Na<sub>2</sub>Lu<sub>2</sub>S<sub>3</sub>O (space group C2) was studied in DFT-r2SCAN (remark: doubtful: the cell's symmetry or starting geometry may have kept it from a lower structure), where its energy relative to the composition-weighted average of NaLuO<sub>2</sub> and NaLuS<sub>2</sub> in their I41/amd forms equals 132.3 meV atom⁻¹.